Calculated properties

* gas-phase reaction AlH2Et → AlHEt + H: ωB97M(2)//PBE0-D3(BJ) (remark: not checked against measurements) bond dissociation enthalpy (BDE) at 298 K 356.0 kJ/mol
* the gas-phase reaction Zn(SMe)2 → Zn(SMe) + SMe: ωB97M-V//PBE0-D3(BJ) (remark: not checked against measurements) bond dissociation enthalpy (BDE) at 298 K 317.6 kJ/mol, G(products) − G(reactants) at 298 K and 1 bar 269 kJ/mol, G(products) − G(reactants) at 500 K and 1 bar 233 kJ/mol, G(products) − G(reactants) at 700 K and 1 bar 198 kJ/mol
* gas-phase reaction TeCl(OSiMe3) → TeCl + OSiMe3: ωB97M(2)//PBE0-D3(BJ) (remark: not checked against measurements; spin-orbit coupling is treated only roughly) bond dissociation enthalpy (BDE) at 298 K 285.9 kJ/mol
* the gas-phase reaction Ru(CO)4(SMe2) → Ru(CO)4 + Me2S: CCSD(T)//PBE0-D3(BJ) bond dissociation enthalpy (BDE) at 298 K 107.9 kJ/mol
* the gas-phase reaction AlCl2 → AlCl + Cl: ωB97M-V//PBE0-D3(BJ) in PySCF (remark: not checked against measurements) bond dissociation enthalpy (BDE) at 298 K 280.1 kJ/mol
* gas-phase reaction BHMe2 → BHMe + Me: ωB97M-V//PBE0-D3(BJ) (remark: not checked against measurements) bond dissociation enthalpy (BDE) at 298 K 444.6 kJ/mol, G(products) − G(reactants) at 298 K and 1 bar 399 kJ/mol, G(products) − G(reactants) at 500 K and 1 bar 366 kJ/mol, G(products) − G(reactants) at 700 K and 1 bar 333 kJ/mol
* the gas-phase reaction TaCl5(thf) → TaCl5 + THF, thf: tetrahydrofuran: CCSD(T)//PBE0-D3(BJ) (remark: not checked against measurements) bond dissociation enthalpy (BDE) at 298 K 109.1 kJ/mol
* gas-phase reaction MoOF3 → MoF3 + O: ωB97M(2)//PBE0-D3(BJ) (remark: not checked against measurements) bond dissociation enthalpy (BDE) at 298 K 601.9 kJ/mol
* gas-phase reaction Pt(CO)4 → Pt(CO)3 + CO: PBE0-D3(BJ) (remark: not checked against measurements) bond dissociation enthalpy (BDE) at 298 K 63.1 kJ/mol, ΔS(298 K, 1 bar) for the reaction 155 J/(mol K)
* gas-phase reaction HfCl3I → HfCl2I + Cl: PBE0-D3(BJ) (remark: not checked against measurements) bond dissociation enthalpy (BDE) at 298 K 499.8 kJ/mol, ΔS(298 K, 1 bar) for the reaction 142 J/(mol K)
* gas-phase reaction BH2(vinyl) → BH2 + vinyl: ωB97M(2)//PBE0-D3(BJ) (remark: not checked against measurements) bond dissociation enthalpy (BDE) at 298 K 496.2 kJ/mol
* gas-phase reaction W(NH2)6 → W(NH2)5 + NH2: r2SCAN-D4//PBE0-D3(BJ) (remark: not checked against measurements) bond dissociation enthalpy (BDE) at 298 K 226.2 kJ/mol
* the gas-phase reaction SiCpH3 → SiH3 + Cp: ωB97M(2)//PBE0-D3(BJ) (remark: not checked against measurements) bond dissociation enthalpy (BDE) at 298 K 304.5 kJ/mol
* gas-phase reaction V(NtBu)(OH)3 → V(NtBu)(OH)2 + OH: ωB97M(2)//PBE0-D3(BJ) (remark: not checked against measurements) bond dissociation enthalpy (BDE) at 298 K 420.6 kJ/mol
* gas-phase reaction ZnCl(NH2) → ZnCl + NH2: ωB97M(2)//PBE0-D3(BJ) (remark: not checked against measurements) bond dissociation enthalpy (BDE) at 298 K 349.9 kJ/mol
* gas-phase reaction Ru(acac)2(cod) → Ru(acac)2 + cod, acac: acetylacetonato, cod: 1,5-cyclooctadiene: ωB97M(2)//PBE0-D3(BJ) (remark: not checked against measurements; far from the other functionals) bond dissociation enthalpy (BDE) at 298 K 273.3 kJ/mol
* gas-phase reaction SeCl(NH2) → SeCl + NH2: r2SCAN-D4//PBE0-D3(BJ) (remark: not checked against measurements) bond dissociation enthalpy (BDE) at 298 K 249.3 kJ/mol
* the gas-phase reaction In(tfac) → In + tfac, tfac: trifluoroacetylacetonato: PBE0-D3(BJ) (remark: not checked against measurements; spin-orbit coupling is treated only roughly) bond dissociation enthalpy (BDE) at 298 K 380.4 kJ/mol, ΔS(298 K, 1 bar) for the reaction 134 J/(mol K)
* gas-phase reaction AlH2(SH) → AlH2 + SH: r2SCAN-D4//PBE0-D3(BJ) (remark: not checked against measurements) bond dissociation enthalpy (BDE) at 298 K 394.0 kJ/mol
* gas-phase reaction Zr(SiH3)(NMe2)3 → Zr(SiH3)(NMe2)2 + NMe2: CCSD(T)//PBE0-D3(BJ) (remark: not checked against measurements) bond dissociation enthalpy (BDE) at 298 K 403.6 kJ/mol
* gas-phase reaction AsMe2(OMe) → AsMe2 + OMe: CCSD(T)//PBE0-D3(BJ) (remark: not checked against measurements) bond dissociation enthalpy (BDE) at 298 K 302.2 kJ/mol
* the gas-phase reaction InMe2(vinyl) → InMe2 + vinyl: CCSD(T)//PBE0-D3(BJ) (remark: not checked against measurements) bond dissociation enthalpy (BDE) at 298 K 302.4 kJ/mol
* the gas-phase reaction Ti(NEtMe)(OMe)3 → Ti(NEtMe)(OMe)2 + OMe: ωB97M-V//PBE0-D3(BJ) (remark: not checked against measurements; unsure, as CCSD(T) disagrees) bond dissociation enthalpy (BDE) at 298 K 378.5 kJ/mol, G(products) − G(reactants) at 298 K and 1 bar 331 kJ/mol, G(products) − G(reactants) at 500 K and 1 bar 295 kJ/mol, G(products) − G(reactants) at 700 K and 1 bar 259 kJ/mol
* gas-phase reaction Cu(hfac)2(py) → Cu(hfac)2 + pyridine, hfac: hexafluoroacetylacetonato, py: pyridine: PBE0-D3(BJ) (remark: this method missed its lab check) bond dissociation enthalpy (BDE) at 298 K 72.0 kJ/mol, ΔS(298 K, 1 bar) for the reaction 155 J/(mol K)
* gas-phase reaction InHI2 → InI2 + H: PBE0-D3(BJ) (remark: not checked against measurements) bond dissociation enthalpy (BDE) at 298 K 251.7 kJ/mol, ΔS(298 K, 1 bar) for the reaction 115 J/(mol K)
* gas-phase reaction MoF3 → MoF2 + F: r2SCAN-D4//PBE0-D3(BJ) bond dissociation enthalpy (BDE) at 298 K 530.9 kJ/mol
* gas-phase reaction Ru(allyl)2(CO)2 → Ru(allyl)(CO)2 + allyl: PBE0-D3(BJ) (remark: not checked against measurements) bond dissociation enthalpy (BDE) at 298 K 227.6 kJ/mol, ΔS(298 K, 1 bar) for the reaction 208 J/(mol K)
* gas-phase reaction Ru(allyl)2(cod) → Ru(allyl)(cod) + allyl, cod: 1,5-cyclooctadiene: ωB97M(2)//PBE0-D3(BJ) (remark: not checked against measurements; far from the other functionals) bond dissociation enthalpy (BDE) at 298 K 296.2 kJ/mol
* the gas-phase reaction BCl3(AsH3) → BCl3 + AsH3: ωB97M-V//PBE0-D3(BJ) (remark: this method missed its lab check) bond dissociation enthalpy (BDE) at 298 K -7.2 kJ/mol, G(products) − G(reactants) at 298 K and 1 bar -50 kJ/mol, G(products) − G(reactants) at 500 K and 1 bar -79 kJ/mol, G(products) − G(reactants) at 700 K and 1 bar -107 kJ/mol
* gas-phase reaction Ru(CO)4(PF3) → Ru(CO)3(PF3) + CO: r2SCAN-D4//PBE0-D3(BJ) (remark: this method missed its lab check) bond dissociation enthalpy (BDE) at 298 K 157.6 kJ/mol
* gas-phase reaction Hf(NH2)3(NMe2) → Hf(NH2)2(NMe2) + NH2: ωB97M(2)//PBE0-D3(BJ) (remark: not checked against measurements; a structure keeps a stray imaginary mode) bond dissociation enthalpy (BDE) at 298 K 442.8 kJ/mol
* gas-phase reaction PH2(NEt2) → PH2 + NEt2: CCSD(T)//PBE0-D3(BJ) (remark: not checked against measurements) bond dissociation enthalpy (BDE) at 298 K 270.3 kJ/mol